gaseous InF2(NH2), name: amidodifluoroindium by B2GP-PLYP-D3(BJ)//ωB97X-D3(BJ) (remark: not checked against measurements) => first vertical ionization energy 10.76 eV, adiabatic ionization potential 9.79 eV, vertical electron affinity (VEA) 0.67 eV, electron affinity (adiabatic) 1.65 eV, anion vertical electron detachment energy (VEDE) 2.88 eV
gaseous In(dmae), name: (2-dimethylaminoethoxo)indium by r2SCAN-D4//ωB97X-D3(BJ) (remark: not checked against measurements) => first vertical ionization energy 7.51 eV, adiabatic ionization potential 7.39 eV
gaseous PCl, name: phosphorus monochloride by r2SCAN-D4//ωB97X-D3(BJ) (remark: not checked against measurements) => first vertical ionization energy 9.42 eV, adiabatic ionization potential 9.31 eV, vertical electron affinity (VEA) 0.91 eV, electron affinity (adiabatic) 1.06 eV, anion vertical electron detachment energy (VEDE) 1.18 eV
gaseous SiHCl2, name: dichlorosilyl radical by PBE0-D3(BJ)//ωB97X-D3(BJ) (remark: not checked against measurements) => first vertical ionization energy 9.00 eV, vertical electron affinity (VEA) 1.36 eV, anion vertical electron detachment energy (VEDE) 2.93 eV